SrRu2Sn2 in I4/mmm was studied in TM, where its formation enthalpy equals -0.2 eV/atom.
Ta4ZnSnC2 in P-6m2 was studied in GGA-PBEsol, where its formation enthalpy equals -0.4 eV/atom.
Within MACE-MPA-0 (machine-learned potential), Ca3GdNP2 in Immm, No. 71 is found to have a formation enthalpy of -1.2 eV/atom.
Cu7Al in Fm-3m was studied in r²SCAN, where its formation enthalpy equals -0.1 eV/atom.
Os5Sn2Si in I4/mmm, No. 139 was studied in BEEF-vdW (remark: doubtful: it includes the strain energy of another functional's geometry), where its formation enthalpy equals 0.4 eV/atom.
Within GGA-PBEsol, YCoFeGe2 in I-4m2, No. 119 is found to have a formation enthalpy of -0.6 eV/atom.
SnZnSe2 in P6_3mc, No. 186 was studied in HSE (remark: doubtful: it includes the strain energy of another functional's geometry), where its formation enthalpy equals -0.5 eV/atom.
Within r²SCAN, Y3C2 in R-3m is found to have a formation enthalpy of -0.5 eV/atom.
WCuNi6 in P4/mmm, No. 123 was studied in AM05 (remark: doubtful: it includes the strain energy of another functional's geometry), where its formation enthalpy equals -0.1 eV/atom.
RaCaScNbO6 in F-43m, No. 216 was studied in LAK, where its formation enthalpy equals -3.3 eV/atom.
Within WC, MgHf2N in C2/m, No. 12 (remark: doubtful: it includes the strain energy of another functional's geometry) is found to have a formation enthalpy of -1.0 eV/atom.
ordered Ga0.2Al0.8P0.2As0.8 in Imm2, No. 44 was studied in r²SCAN, where its formation enthalpy equals -0.6 eV/atom.
Al2CsAgO4 in P-6m2, No. 187 was studied in r²SCAN, where its formation enthalpy equals -2.0 eV/atom.
In2Au2Sn3 in I4/mmm, No. 139 was studied in r²SCAN (remark: doubtful: it includes the strain energy of another functional's geometry), where its formation enthalpy equals 0.1 eV/atom.
Pt5NiAs in P4/mmm, No. 123 was studied in PET-OMat-S (machine-learned potential), where its formation enthalpy equals -0.1 eV/atom.
Within GGA-PBEsol, TaRuCu4 in F-43m, No. 216 is found to have a formation enthalpy of 0.0 eV/atom.
BaPt4O8 in R-3m, No. 166 was studied in r2SCAN-L (remark: doubtful: it includes the strain energy of another functional's geometry), where its formation enthalpy equals -0.9 eV/atom.
Within PET-OMat-S (machine-learned potential), Ni4IrCu2 in C2/m, No. 12 is found to have a formation enthalpy of 0.0 eV/atom.
Within r2SCAN+D3(BJ), Sr2N in R-3m, No. 166 is found to have a formation enthalpy of -0.7 eV/atom.
ZrTa3Si2C6 in P3m1, No. 156 was studied in MS-PBEl, where its formation enthalpy equals 0.0 eV/atom.
MnMoPtNi in Pmmm, No. 47 was studied in MS-PBEl (remark: doubtful: it includes the strain energy of another functional's geometry), where its formation enthalpy equals -0.2 eV/atom.
Within r²SCAN, KLiMnO2 in C2/m, No. 12 (spins ferromagnetic) is found to have a formation enthalpy of -1.8 eV/atom.
Within GGA-PBEsol, Mg2Lu3In in Cmmm, No. 65 is found to have a formation enthalpy of -0.2 eV/atom.
Within r²SCAN, SnC in R3m, No. 160 is found to have a formation enthalpy of 0.7 eV/atom.